First-principles data

formula, symmetry, case, theory, result
CdGa3P5Si, C2221, -, DFT-r2SCAN, net moment 0.00 μB/atom
B3BiC3PtY2, R3, -, DFT-r2SCAN, energy of formation -0.53 eV/atom
HHfIr3, Pm-3m, -, DFT-r2SCAN, density 19.78 g/cm³; energy above competing phases 44 meV/atom; cohesive energy 6.65 eV/atom; states at Fermi level 0.24 per eV per atom
HgNa4P2, R-3m, -, G₀W₀@r2SCAN (with r2SCAN's spin-orbit coupling added), theoretical least direct gap by G0W0 with spin-orbit coupling 2.46 eV; theoretical excess of the least direct gap over the band gap by G0W0 with spin-orbit coupling 0.43 eV
Co3S4Zn, P3m1, -, Boltzmann equation in r2SCAN, "share of the lattice thermal conductivity that is tunnelling between modes at 300 K by the Boltzmann equation in r2SCAN 0.34 %; mean width of the phonons, as a share of their frequency, at 300 K by the Boltzmann equation in r2SCAN 1.14 %"
O5SiW, P4/n, -, DFT-r2SCAN, energy of formation -2.59 eV/atom
NiZrS2, P3m1, -, r2SCAN+rVV10, bulk modulus 128 GPa
LaN3SrTi, C2/c, -, "Meep, on r2SCAN with the gap of HSE06", efficiency of a flat lens's zone at 532 nm 77 %
Cu2ZnSiTe4, I-4, "temperature: 900, bands: hse06, carriers: holes, doping: 19", phonons at Γ and the response to a field (r2SCAN), "static permittivity, as AMSET was given it 12.5; polar phonon's effective energy 25 meV"
AuSiP, P63mc, -, DFT-r2SCAN, density 6.97 g/cm³; energy above competing phases -112 meV/atom; cohesive energy 4.06 eV/atom
La4Ti2W7O27, P321, "wavelength: 633, thickness: 10", DFT-r2SCAN, least plasma energy over polarisations 0.25 eV; width of the clear window above the lowest plasmon 1.57 eV; reflectance at 633 nm 60 %; plasmonic quality −ε1/ε2 at 633 nm 1.77; lightness L* 53; redness a* 43
Hf3NdS6, C2/m, (10-1) slab, r2SCAN+rVV10, work function 3.77 eV
InLiO2, Pna21, -, DFT-r2SCAN, "electronic permittivity 3.69; lowest optical vibration at Γ 79 cm⁻¹; highest vibration at Γ, with the longitudinal shift 677 cm⁻¹; mean frequency of the polar vibrations 326 cm⁻¹"
Al2BeN4Si, I-4, -, r2SCAN+rVV10, density 3.27 g/cm³; energy above competing phases 39 meV/atom; cohesive energy 5.95 eV/atom
CuLiSi, Pnma, (210) slab, DFT-PBEsol, surface energy 0.75 J/m2
As2Ba4Se, I-42d, -, r2SCAN+rVV10, net moment 0.00 μB/atom